First-principles data

We ran r2SCAN meta-GGA on Ba₂CdCu (space group R3m) (at the lattice parameters of Ba₂AgCu) (remark: without LO-TO splitting) and found that its top optical phonon is 149 cm-1.

When Cs₂KZrOF₅ (space group I4mm) is calculated with GGA-PBEsol (remark: without LO-TO splitting), the top optical phonon is 751 cm-1.

We ran r2SCAN meta-GGA on YPb₂ (space group Cmcm) (under biaxial strain of +1.5% in the (100) plane) (remark: without LO-TO splitting) and found that its top optical phonon is 146 cm-1.

We ran HSE06 hybrid DFT on SrYB₂O₆ (space group R-3) (remark: without LO-TO splitting) and found that its top optical phonon is 1261 cm-1.

When K3AuI2 (space group I4/mmm) is calculated with r2SCAN meta-GGA (remark: without LO-TO splitting), the top optical phonon is 122 cm-1.

We ran r2SCAN meta-GGA on Ruddlesden-Popper Ba2SnO4 (space group I4/mmm) (+2% uniaxial strain along [110], other dimensions held) (remark: without LO-TO splitting) and found that its top optical phonon is 573 cm-1.

When CSbO₃ (space group R-3m) is calculated with r2SCAN+D3(BJ)-ATM (remark: without LO-TO splitting), the top optical phonon is 1506 cm-1.

When Ga₃Al₂As₄Sb (space group R3m) (at the lattice parameters of Ga₃Al₂P₄Sb) is calculated with GGA-PBEsol (remark: without LO-TO splitting), the top optical phonon is 400 cm-1.

We ran optB88-vdW on rhombohedral ScCuO₂ (remark: without LO-TO splitting) and found that its top optical phonon is 671 cm-1.

We ran r2SCAN meta-GGA on CuInZrSe3 (space group P21/m) (remark: without LO-TO splitting) and found that its top optical phonon is 238 cm-1.

When MgHfCu₄ (space group F-43m) is calculated with HSE06 hybrid DFT (remark: without LO-TO splitting), the top optical phonon is 301 cm-1.

When HgCd4STe4 (space group R3m) (+1.6% biaxial strain in the (0001) plane) is calculated with r2SCAN meta-GGA (remark: without LO-TO splitting), the top optical phonon is 264 cm-1.